Calculated properties

At the HSEsol level, Hf6SnSiO16 in C2/m (remark: doubtful: it includes the strain energy of another functional's geometry) shows a mixing energy relative to Hf3SiO8 and Hf3SnO8 in the C2/m structure of 21.75 meV per atom.